Task: estimate the GGA-PBEsol result for the Ta-W compound TaW4 in C2/m.
Answer: mean distance between the tantalum site and the 8 closest atoms 2.760 Å